Simulation summary

| compound | space group | case | theory | quadrupolar coupling constant of ⁹¹Zr [MHz] | ∫(ρ↑ − ρ↓) dV over the atom's Voronoi cell [electrons] |
|---|---|---|---|---|---|
| monoclinic zirconium(IV) oxide | P21/c | silicon–vacancy complex (SiZr–VO), charge -1, spin 1/2, on the O site with 3 Zr at a mean 2.09 Å, about C1 symmetry, nucleus: Zr with 6 O at 2.03 to 2.31 Å and 1 Si at 2.77 Å, 2.77 Å from the atom with the most spin | PBEsol on HSE06 geometries | -31.2 | 0.169 |